crystal & symmetry & theory & atomic volume [A^3/atom] \\
\hline
LaY3Al8 & I-42d & DFT (PBE) & 20.9 \\